According to RPA@r²SCAN, HRbS in Cmc21, no. 36 (at a pressure of 3 GPa) has a ΔH relative to Cmcm of 19.99 meV/atom.